Simulation summary

r²SCAN gives a Ga atom (neighbours O at 1.82, 1.82, 1.86 and 1.91 Å; nearest metal Ga at 2.99 Å; 4.97 Å from the defect) at an O vacancy holding one H (charge 0; as H on metal; the missing O was bonded to 1 Ga and 2 Zn; nearest metals Zn at 1.6 Å, Ga at 1.9 Å, Zn at 1.9 Å, Ga at 3.3 Å and Ga at 3.4 Å) in a-Ga-Zn-O (cation ratio Ga:Zn = 1:1) (remark: not checked against measurements; a learned potential made the glass; this method's Ga and In couplings were 30 to 70% too small in two measured radicals; the isotropic part lacks core polarization; this form is never the stable one in HSE06) an isotropic ⁶⁹Ga hyperfine coupling of 118 MHz, a principal ⁶⁹Ga hyperfine value (smallest in size) of 113 MHz, a principal ⁶⁹Ga hyperfine value (middle in size) of 114 MHz and a principal ⁶⁹Ga hyperfine value (largest in size) of 129 MHz. HSE06 on r2SCAN geometries gives a Ga atom (neighbours O at 1.79, 1.83, 1.87 and 1.89 Å; nearest metal Ga at 3.05 Å; 4.66 Å from the defect) at an O vacancy holding one H (charge 0; as H on metal; the missing O was bonded to 3 Ga; nearest metals Ga at 1.6 Å, Ga at 1.7 Å, Ga at 2.3 Å, Ga at 3.3 Å and Ga at 3.4 Å) in a-Ga-Zn-O (cation ratio Ga:Zn = 5:1) (remark: not checked against measurements; a learned potential made the glass; this method's Ga and In couplings were 30 to 70% too small in two measured radicals; the isotropic part lacks core polarization; this form is never the stable one in HSE06) an isotropic ⁶⁹Ga hyperfine coupling of 41.4 MHz, a principal ⁶⁹Ga hyperfine value (smallest in size) of 39.5 MHz, a principal ⁶⁹Ga hyperfine value (middle in size) of 39.7 MHz and a principal ⁶⁹Ga hyperfine value (largest in size) of 45.1 MHz. HSE06 on r2SCAN geometries predicts that a Ga atom (neighbours O at 1.81, 1.87 and 1.87 Å; nearest metal Ga at 2.92 Å; 2.26 Å from the defect) with the most spin in its sphere at an O vacancy holding one H (charge 0; as H on metal; the missing O was bonded to 2 Ga and 1 Zn; nearest metals Ga at 1.7 Å, Zn at 2.0 Å, Ga at 2.3 Å, Zn at 3.0 Å and Zn at 3.4 Å) in low-density amorphous InGaZnO4 (5.24 g/cm³) (remark: not checked against measurements; a learned potential made the glass; it may ionize in a larger cell; this method's Ga and In couplings were 30 to 70% too small in two measured radicals; the isotropic part lacks core polarization; this form is never the stable one in HSE06) has an isotropic ⁶⁹Ga hyperfine coupling of 995 MHz, a principal ⁶⁹Ga hyperfine value (smallest in size) of 939 MHz, a principal ⁶⁹Ga hyperfine value (middle in size) of 942 MHz and a principal ⁶⁹Ga hyperfine value (largest in size) of 1103 MHz. LAK on r2SCAN geometries predicts that a Ga atom (neighbours O at 1.81, 1.86 and 1.88 Å; H at 1.58 Å; nearest metal Ga at 2.90 Å; 1.58 Å from the defect) at an O vacancy holding one H (charge 0; as H on metal; the missing O was bonded to 1 In and 2 Ga; nearest metals Ga at 1.7 Å, In at 2.1 Å, Ga at 2.4 Å, In at 3.0 Å and Ga at 3.6 Å) in a-In-Ga-O (cation ratio In:Ga = 1:2) (remark: not checked against measurements; a learned potential made the glass; it may ionize in a larger cell; the isotropic part lacks core polarization; this form is never the stable one in HSE06) has an isotropic ⁶⁹Ga hyperfine coupling of 133 MHz, a principal ⁶⁹Ga hyperfine value (smallest in size) of 122 MHz, a principal ⁶⁹Ga hyperfine value (middle in size) of 123 MHz and a principal ⁶⁹Ga hyperfine value (largest in size) of 155 MHz. r²SCAN predicts that a Ga atom (neighbours O at 1.84, 1.84, 1.85 and 1.87 Å; nearest metal Ga at 3.06 Å; 4.77 Å from the defect) at an O vacancy with one H 3.1 Å away (charge 0; as a hydroxyl; the missing O was bonded to 1 In and 2 Ga; the metals nearest to the vacant site are Ga at 1.5 Å, Ga at 1.5 Å, Ga at 3.0 Å, In at 3.0 Å and In at 3.4 Å) in a-In-Ga-O (cation ratio In:Ga = 1:5) (remark: not checked against measurements; a learned potential made the glass; this method's Ga and In couplings were 30 to 70% too small in two measured radicals; the isotropic part lacks core polarization; this form is never the stable one in HSE06) has an isotropic ⁶⁹Ga hyperfine coupling of 146 MHz, a principal ⁶⁹Ga hyperfine value (smallest in size) of 143 MHz, a principal ⁶⁹Ga hyperfine value (middle in size) of 144 MHz and a principal ⁶⁹Ga hyperfine value (largest in size) of 151 MHz. HSE06 on r2SCAN geometries gives a Ga atom (neighbours O at 1.83, 1.83, 1.86 and 1.88 Å; nearest metal In at 3.18 Å; 7.27 Å from the defect) at an O vacancy (charge +1; the missing O was bonded to 2 Ga and 1 Zn; nearest metals Ga at 1.9 Å, Zn at 2.3 Å, Ga at 2.4 Å, Zn at 3.1 Å and Ga at 3.5 Å) in amorphous In-Ga-Zn oxide (In:Ga:Zn = 1:1:2) (remark: not checked against measurements; a learned potential made the glass; this method's Ga and In couplings were 30 to 70% too small in two measured radicals; the isotropic part lacks core polarization; this form is never the stable one in HSE06) an isotropic ⁶⁹Ga hyperfine coupling of 113 MHz, a principal ⁶⁹Ga hyperfine value (smallest in size) of 107 MHz, a principal ⁶⁹Ga hyperfine value (middle in size) of 108 MHz and a principal ⁶⁹Ga hyperfine value (largest in size) of 124 MHz. r²SCAN gives a Ga atom (neighbours O at 1.80, 1.85, 1.88 and 1.93 Å; nearest metal Ga at 2.98 Å; 7.28 Å from the defect) at an O vacancy (charge +1; the missing O was bonded to 3 Ga; nearest metals Ga at 1.9 Å, Ga at 2.2 Å, Ga at 3.1 Å, Ga at 3.1 Å and Ga at 3.2 Å) in Ga2O3 in the amorphous phase (remark: not checked against measurements; a learned potential made the glass; this method's Ga and In couplings were 30 to 70% too small in two measured radicals; the isotropic part lacks core polarization; this form is never the stable one in HSE06) an isotropic ⁶⁹Ga hyperfine coupling of 249 MHz, a principal ⁶⁹Ga hyperfine value (smallest in size) of 239 MHz, a principal ⁶⁹Ga hyperfine value (middle in size) of 240 MHz and a principal ⁶⁹Ga hyperfine value (largest in size) of 267 MHz. r²SCAN predicts that a Ga atom (neighbours O at 1.80, 1.82, 1.86 and 1.88 Å; nearest metal Zn at 2.72 Å; 4.77 Å from the defect) at an O vacancy holding one H (charge 0; as H on metal; the missing O was bonded to 2 Ga and 2 Zn; nearest metals Ga at 1.8 Å, Ga at 2.0 Å, Zn at 2.1 Å, Zn at 2.7 Å and Zn at 2.8 Å) in a-Ga-Zn-O (cation ratio Ga:Zn = 2:1) (remark: not checked against measurements; a learned potential made the glass; this method's Ga and In couplings were 30 to 70% too small in two measured radicals; the isotropic part lacks core polarization; this form is never the stable one in HSE06) has an isotropic ⁶⁹Ga hyperfine coupling of 64.0 MHz, a principal ⁶⁹Ga hyperfine value (smallest in size) of 62.1 MHz, a principal ⁶⁹Ga hyperfine value (middle in size) of 62.6 MHz and a principal ⁶⁹Ga hyperfine value (largest in size) of 67.3 MHz. r²SCAN predicts that a Ga atom (neighbours O at 1.94, 1.95, 1.99 and 2.01 Å; H at 1.65 Å; nearest metal Ga at 2.97 Å; 1.65 Å from the defect) at an O vacancy holding one H (charge 0; as H on metal; the missing O was bonded to 2 In and 1 Ga; nearest metals Ga at 1.8 Å, In at 2.4 Å, In at 2.5 Å, Ga at 3.1 Å and Zn at 3.2 Å) in amorphous In-Ga-Zn-O (In:Ga:Zn = 3:1:2) (remark: not checked against measurements; a learned potential made the glass; it may ionize in a larger cell; this method's Ga and In couplings were 30 to 70% too small in two measured radicals; the isotropic part lacks core polarization; this form is never the stable one in HSE06) has an isotropic ⁶⁹Ga hyperfine coupling of 218 MHz, a principal ⁶⁹Ga hyperfine value (smallest in size) of 203 MHz, a principal ⁶⁹Ga hyperfine value (middle in size) of 204 MHz and a principal ⁶⁹Ga hyperfine value (largest in size) of 246 MHz. r²SCAN gives a Ga atom (neighbours O at 1.79, 1.85 and 1.96 Å; nearest metal Zn at 2.88 Å; 1.83 Å from the defect) with the most spin in its sphere at an O vacancy with one H 3.8 Å away (charge 0; as H on metal; the missing O was bonded to 2 In and 1 Zn; the metals nearest to the vacant site are Zn at 1.6 Å, Ga at 1.8 Å, Zn at 2.2 Å, Zn at 3.1 Å and In at 3.1 Å) in amorphous In-Ga-Zn-O (In:Ga:Zn = 2:1:2) (remark: not checked against measurements; a learned potential made the glass; this method's Ga and In couplings were 30 to 70% too small in two measured radicals; the isotropic part lacks core polarization; this form is never the stable one in HSE06) an isotropic ⁶⁹Ga hyperfine coupling of 1465 MHz, a principal ⁶⁹Ga hyperfine value (smallest in size) of 1401 MHz, a principal ⁶⁹Ga hyperfine value (middle in size) of 1408 MHz and a principal ⁶⁹Ga hyperfine value (largest in size) of 1587 MHz.